| crystal | symmetry | system | theory | remark | result |
|---|---|---|---|---|---|
| Ni$_4$YAs$_2$ | P4$_2$/mnm, no. 136 | (001) slab, 3.7 Å film | DFT (r2SCAN) | - | density of states within about 0.2 eV of the Fermi level 0.802 states/eV per atom |
| PdMnNb$_2$ | P4/mmm, no. 123 | - | DFT (PBEsol) | - | density of states within about 0.2 eV of the Fermi level 0.750 states/eV per atom; mean Fermi velocity 3.269 10⁵ m/s |
| SrScHfPt2 | I-4m2 | - | hybrid DFT (HSE06) | - | density of states within about 0.2 eV of the Fermi level 0.752 states/eV per atom |
| Ru$_4$NbHf$_5$ | P4/mmm, no. 123 | - | hybrid DFT (HSE06) | - | density of states within about 0.2 eV of the Fermi level 0.345 states/eV per atom |
| KRh2As2 | I4/mmm | (100) surface, 7.9 Å film | MS0 | - | density of states within about 0.2 eV of the Fermi level 0.670 states/eV per atom |
| Zn$_6$Zr$_5$Y | Immm, no. 71 | (001) slab, 7.1 Å film | HISS | - | density of states within about 0.2 eV of the Fermi level 0.659 states/eV per atom |
| HfTiNi2 | P21/m | (010) surface, 5.9 Å film | hybrid DFT (HSE06) | - | density of states within about 0.2 eV of the Fermi level 0.651 states/eV per atom |
| NiPt$_3$Ta | C2/c, no. 15 | (001) slab, 6.7 Å film | hybrid DFT (HSE06) | - | density of states within about 0.2 eV of the Fermi level 0.453 states/eV per atom |
| NbHf$_2$CN$_2$ | I4mm, no. 107 | (110) slab, 4.5 Å film | hybrid DFT (HSE06) | - | density of states within about 0.2 eV of the Fermi level 0.359 states/eV per atom |
| V$_4$SbSe$_8$ | F-43m, no. 216 | (001) slab, 15.3 Å film | optPBE-vdW | - | density of states within about 0.2 eV of the Fermi level 0.542 states/eV per atom; spin polarisation near the Fermi level 77.87 %; largest spin moment on one atom 1.903 μB |
| GaPdRuHf | I-4m2, no. 119 | (100) slab, 8.4 Å film | DFT (r2SCAN) | - | density of states within about 0.2 eV of the Fermi level 0.522 states/eV per atom |
| Cu$_3$Rh$_3$Ir | P6$_3$/m, no. 176 | (0001) slab, 6.5 Å film | hybrid DFT (HSE06) | - | density of states within about 0.2 eV of the Fermi level 0.656 states/eV per atom |
| Bi2AsSe | R-3m | (11-20) surface, 10.2 Å film | DFT-LDA | - | density of states within about 0.2 eV of the Fermi level 0.219 states/eV per atom |
| Ga8Sn | I4/mmm | (110) surface, 18.4 Å film | DFT (PBEsol) | doubtful | density of states within about 0.2 eV of the Fermi level 0.423 states/eV per atom |
| CrMo$_4$Ta$_3$ | P4/mmm, no. 123 | (110) slab, 8.9 Å film | DFT (r2SCAN) | - | density of states within about 0.2 eV of the Fermi level 0.741 states/eV per atom |
| Hf8Sn | I4/mmm | - | r²SCAN+SOC | - | density of states within about 0.2 eV of the Fermi level 0.936 states/eV per atom |
| In3PAs2 | P-3m1 | (10-10) surface, 10.2 Å film | DFT (PBEsol) | doubtful | density of states within about 0.2 eV of the Fermi level 0.505 states/eV per atom |
| La3In2Ga | P-3m1 | (10-10) surface, 9.4 Å film | DFT (r2SCAN) | - | density of states within about 0.2 eV of the Fermi level 0.524 states/eV per atom |
| AlCuNb | I4mm, no. 107 | (100) slab, 8.6 Å film | DFT (PBEsol) | - | density of states within about 0.2 eV of the Fermi level 0.367 states/eV per atom |
| ZnCu$_2$O$_3$ | Pmmn, no. 59 | (100) slab, 5.9 Å film | DFT (r2SCAN) | - | density of states within about 0.2 eV of the Fermi level 0.768 states/eV per atom |
| TiSbSe$_4$ | C2/m, no. 12 | freestanding sheet, 3 layers | HSE06+D3(BJ) | - | density of states within about 0.2 eV of the Fermi level 0.281 states/eV per atom |
| Sn$_3$Pt$_2$RhLa$_3$ | P-62m, no. 189 | (10-10) slab, 13.1 Å film | DFT (PBEsol) | - | density of states within about 0.2 eV of the Fermi level 0.517 states/eV per atom |
| Hf2TaS4Se2 | C2/m | - | r²SCAN+D3(BJ) | - | density of states within about 0.2 eV of the Fermi level 0.328 states/eV per atom |
| La$_2$MgN$_2$ | I4/mmm, no. 139 | (100) slab, 9.3 Å film | DFT (r2SCAN) | - | density of states within about 0.2 eV of the Fermi level 0.477 states/eV per atom |